First-principles data

complex of one oxygen vacancy and one added hydrogen atom near the boundary between an amorphous Al2O3 film and bixbyite-phase In2O3(001), in bixbyite In2O3, 4.7 Å from interface 1 | r²SCAN (remark: one site in one model; one charge is only metastable; the passivant doesn't stay bonded at the defect; its depth differs with its charge; the same calculation in HSE06 missed its lab check) | +3/+2 transition level above the VBM of bixbyite In2O3: 1.98 eV